- Rb2CuZn3Sb4 (space group No. 132): r²SCAN+rVV10 net magnetic moment μ 0.00 μB per atom